Calculations on 1T-HfS2 (P-3m1) with HSE06@PBE yield a calculated bandgap energy of 1.8 eV. When it is measured, the band gap is 2.0 eV (indirect).